AlB2-type hafnium diboride was studied in HSE, where its density of states within about 0.4 eV of the Fermi level equals 0.087 states/eV per atom.
AgCd₂AlSe₄ (space group #82) (2 GPa) was studied in r²SCAN, where its lattice constant a equals 5.894 Å, its lattice constant c equals 11.89 Å, its density equals 5.435 g/cm³, its mean distance to the nearest neighbour equals 2.472 Å and its mean distance from the Ag site to its 4 nearest neighbours equals 2.609 Å.